When HgZn5S6 in P3m1 is calculated with Stillinger-Weber (force field) (remark: without LO-TO splitting), the highest Γ-point phonon frequency is 465 cm-1.
We ran GGA-PBE on Ba2ScTaS6 in R-3 (remark: doubtful) and found that its harmonic mean of the directional hole effective masses is 0.339 m₀.
We ran r2SCAN meta-GGA on Al2Cu in C2/m (-0.5% biaxial strain in the (001) plane) and found that its longest Al–neighbour distance in the first coordination sphere is 2.829 Å and its ε_zz (z normal to the (001) plane) is 0.667 %.
We ran GGA-PBE on Ba2ZnTeO6 in Fm-3m (-2% biaxial strain in the (001) plane) and found that its energy difference ΔE with respect to the unstrained lattice is 4.748 meV/atom and its average in-plane stress (σ_xx + σ_yy)/2 (tensile > 0) is -2.879 GPa.
When SrCaSn2O6 in P4/mmm is calculated with r2SCAN meta-GGA, the cell volume per atom is 13.2 Å³/atom.
When GeSb2Se4 in I-4m2 (at 1 GPa) is calculated with r2SCAN meta-GGA, the cell volume per atom is 25.6 Å³/atom.
We ran SCAN on Sn2SiGeO8 in Imm2 (remark: doubtful: it includes the strain energy of another functional's geometry) and found that its enthalpy of formation is -2.08 eV/atom.
When La5Sb3 in P6_3/mcm (on the lattice of La5Pb3) is calculated with r2SCAN meta-GGA, the computed E_gap is 0.00 eV.